{"compound": "MnFeAl2", "space_group": "Fm-3m, No. 225", "system": "(110) slab, 8.2 Å thick film", "method": "optPBE-vdW", "magnetization M [μB/atom]": 0.95}